Task: estimate the rev-vdW-DF2 result for ScCu3Ga2O6 (P-3m1) (remark: doubtful: it includes the strain energy of another functional's geometry).
Answer: formation energy from the elements -1.82 eV/atom

Task: estimate the MVS result for PtBiTe (Pmn21) (+2.4% strain along [001], no Poisson relaxation).
Answer: density of states N(E) averaged over approximately E_F ± 0.2 eV 0.540 states/eV per atom